* FeCo₂Ni in Cmme: DFT-r2SCAN site-projected magnetic moment of Fe 2.97 Bohr magnetons, site-projected magnetic moment of Ni 0.77 Bohr magnetons